According to r2SCAN+rVV10, a free-standing (100) film of 10 cation layers cut from α-PbO2-type (Pbcn) TiO2 (indexed on a 4.5 × 5.5 × 4.9 Å cell, bare) (remark: this method missed its lab check) has a percentage change from bulk in the separation of cation layers 1 and 2 (labelled from the surface inwards, mean of upper and lower faces) of -1.2 %, a percentage change from bulk in the separation of cation layers 2 and 3 (labelled from the surface inwards, mean of upper and lower faces) of -0.4 %, a percentage change from bulk in the separation of cation layers 3 and 4 (labelled from the surface inwards, mean of upper and lower faces) of -0.1 %, a percentage change from bulk in the separation of cation layers 4 and 5 (labelled from the surface inwards, mean of upper and lower faces) of -0.1 % and a percentage change from bulk in the separation of cation layers 5 and 6 (labelled from the surface inwards, mean of upper and lower faces) of -0.1 %. According to r2SCAN+rVV10, a free-standing (111) film of 5 cation layers cut from rhombohedral (R3) HfO2 (indexed on a 5.1 × 5.1 × 5.1 Å cell, at -1.5% biaxial strain, bare, faces named by its polarization as cut) (remark: this method missed its lab check; the film left that phase as it relaxed, and what it became depends on the search) has a percent change in the distance between cation planes 1 and 2 with respect to the bulk (counting from the positively polarized surface) of -3.4 %, a percent change in the distance between cation planes 2 and 3 with respect to the bulk (counting from the positively polarized surface) of -1.3 %, a percent change in the distance between cation planes 3 and 4 with respect to the bulk (counting from the positively polarized surface) of -1.3 % and a percent change in the distance between cation planes 4 and 5 with respect to the bulk (counting from the positively polarized surface) of -3.4 %. At the r2SCAN+rVV10 level, a free-standing (111) film of 5 cation layers cut from monoclinic (P21/c) Hf0.5Zr0.5O2 (Hf and Zr in alternate planes, at +3% biaxial strain, bare) (remark: this method missed its lab check) shows a percentage change from bulk in the separation of cation layers 1 and 2 (labelled from the surface inwards, mean of upper and lower faces) of -0.4 % and a percentage change from bulk in the separation of cation layers 2 and 3 (labelled from the surface inwards, mean of upper and lower faces) of 0.1 %. At the r2SCAN+rVV10 level, an unsupported (001) nanosheet comprising 6 cationic layers of t-ZrO₂ (P42/nmc) (1 O removed from each face of the 26 Å² slab cell with 2 F added for each one, indexed using cell edges of 3.6, 3.6 and 5.2 Å) (remark: not checked against measurements; the film left that phase as it relaxed, and what it became depends on the search) shows a percentage change from bulk in the separation of cation layers 1 and 2 (labelled from the surface inwards, mean of upper and lower faces) of 1.6 %, a percentage change from bulk in the separation of cation layers 2 and 3 (labelled from the surface inwards, mean of upper and lower faces) of 1.4 % and a percentage change from bulk in the separation of cation layers 3 and 4 (labelled from the surface inwards, mean of upper and lower faces) of 1.4 %. According to r2SCAN+rVV10, a free-standing θ-Al₂O₃(100) slab (C2/m) with 6 cation layers (orientation referred to a 11.8 Å × 2.9 Å × 5.6 Å cell, 2×1 periodic cell, after adsorption of 2 H₂O per 33 Å² on each face) (remark: not checked against measurements) has a percentage change from bulk in the separation of cation layers 1 and 2 (labelled from the surface inwards, mean of upper and lower faces) of 0.2 %, a percentage change from bulk in the separation of cation layers 2 and 3 (labelled from the surface inwards, mean of upper and lower faces) of 0.2 % and a percentage change from bulk in the separation of cation layers 3 and 4 (labelled from the surface inwards, mean of upper and lower faces) of 0.0 %. According to r2SCAN+rVV10, a (0001) slab in vacuum with 2 cation layers cleaved from bulk wurtzite ZnO (space group P6_3mc) (OH⁻/H⁺ adsorbed on the positive/negative polar surface, 2 of each per 2×2 supercell of area 36 Å²) (remark: not checked against measurements) has a percent change in the distance between cation planes 1 and 2 with respect to the bulk (counting from the positively polarized surface) of 0.7 %. At the r2SCAN+rVV10 level, an isolated slab of 7 cation layers cleaved from bulk rutile GeO₂ (P42/mnm) along the (101) plane (without adsorbed species) (remark: this method missed its lab check) shows a percentage change from bulk in the separation of cation layers 1 and 2 (labelled from the surface inwards, mean of upper and lower faces) of 0.0 %, a percentage change from bulk in the separation of cation layers 2 and 3 (labelled from the surface inwards, mean of upper and lower faces) of 0.4 % and a percentage change from bulk in the separation of cation layers 3 and 4 (labelled from the surface inwards, mean of upper and lower faces) of -0.1 %. At the r2SCAN+rVV10 level, free-standing α-Ga₂O₃ in the corundum structure (R-3c, (01-12) slab, thickness = 10 cation layers) (indices defined for lattice constants 5.0, 5.0, 13.4 Å, nothing adsorbed) (remark: this method missed its lab check) shows a percentage change from bulk in the separation of cation layers 1 and 2 (labelled from the surface inwards, mean of upper and lower faces) of -10.1 %, a percentage change from bulk in the separation of cation layers 2 and 3 (labelled from the surface inwards, mean of upper and lower faces) of 3.1 %, a percentage change from bulk in the separation of cation layers 3 and 4 (labelled from the surface inwards, mean of upper and lower faces) of -1.3 %, a percentage change from bulk in the separation of cation layers 4 and 5 (labelled from the surface inwards, mean of upper and lower faces) of 0.0 % and a percentage change from bulk in the separation of cation layers 5 and 6 (labelled from the surface inwards, mean of upper and lower faces) of -0.2 %. At the r2SCAN+rVV10 level, a (11-20) slab in vacuum with 3 cation layers cleaved from bulk wurtzite GaN (space group P6_3mc) (without adsorbed species) (remark: this method missed its lab check) shows a percentage change from bulk in the separation of cation layers 1 and 2 (labelled from the surface inwards, mean of upper and lower faces) of -10.1 %. At the r2SCAN+rVV10 level, a freestanding (110) film of cubic-phase CeO₂ (fluorite, space group Fm-3m) with a thickness of 8 cation layers (adsorbate density 4 HF/42 Å² on each face) (remark: not checked against measurements) shows a percentage change from bulk in the separation of cation layers 1 and 2 (labelled from the surface inwards, mean of upper and lower faces) of 2.0 %, a percentage change from bulk in the separation of cation layers 2 and 3 (labelled from the surface inwards, mean of upper and lower faces) of -1.2 %, a percentage change from bulk in the separation of cation layers 3 and 4 (labelled from the surface inwards, mean of upper and lower faces) of 0.7 % and a percentage change from bulk in the separation of cation layers 4 and 5 (labelled from the surface inwards, mean of upper and lower faces) of -0.5 %. At the r2SCAN+rVV10 level, a (10-10) slab in vacuum with 6 cation layers cleaved from bulk wurtzite AlN (space group P6_3mc) (2×1 surface unit cell, area 31 Å², H₂O adsorbed on both sides, 1 on each) (remark: not checked against measurements) shows a percentage change from bulk in the separation of cation layers 1 and 2 (labelled from the surface inwards, mean of upper and lower faces) of 0.1 %, a percentage change from bulk in the separation of cation layers 2 and 3 (labelled from the surface inwards, mean of upper and lower faces) of -0.1 % and a percentage change from bulk in the separation of cation layers 3 and 4 (labelled from the surface inwards, mean of upper and lower faces) of 0.0 %. At the r2SCAN+rVV10 level, a (210)-cut slab of B1-MgO (Fm-3m) with 16 cationic layers and vacuum on both sides (without adsorbed species) (remark: this method missed its lab check) shows a percentage change from bulk in the separation of cation layers 1 and 2 (labelled from the surface inwards, mean of upper and lower faces) of 2.1 %, a percentage change from bulk in the separation of cation layers 2 and 3 (labelled from the surface inwards, mean of upper and lower faces) of -21.9 %, a percentage change from bulk in the separation of cation layers 3 and 4 (labelled from the surface inwards, mean of upper and lower faces) of 15.7 %, a percentage change from bulk in the separation of cation layers 4 and 5 (labelled from the surface inwards, mean of upper and lower faces) of -3.0 %, a percentage change from bulk in the separation of cation layers 5 and 6 (labelled from the surface inwards, mean of upper and lower faces) of -0.8 % and a percentage change from bulk in the separation of cation layers 6 and 7 (labelled from the surface inwards, mean of upper and lower faces) of 0.6 %.